Task: estimate the DFT-PBEsol result for ScTi3N4 (P63/mmc) (on the lattice of YTi3N4).
Answer: mean distance to the nearest neighbour 2.152 Å and mean distance from the Sc site to its 6 nearest neighbours 2.267 Å

Task: estimate the MACE-MPA-0 (machine-learned potential) result for orthorhombic TiAlO₃ (Pnma).
Answer: bulk modulus 215 GPa